First-principles data

Q: What does r²SCAN+rVV10 give for the reaction Sn-O + HF → Sn-F + H-O of one molecule with one Sn-O bond in amorphous SnO2 (at one 1.97 Å bond picked for a low product, with the attacked Sn bonded to 5 O, and the leaving O to 2 Sn at an angle of 142° to the bond, in the product) (remark: a learned potential made the glass; other bonds change too; the molecule splits at another bond first; the attacked bond doesn't fully break)?
A: The QTAIM charge of the attacked Sn center is 2.60 e, the Bader charge on the leaving O atom is -1.31 e, the QTAIM charge of the molecule's F atom is -0.78 e and the net Bader charge on the transferring H is 0.66 e.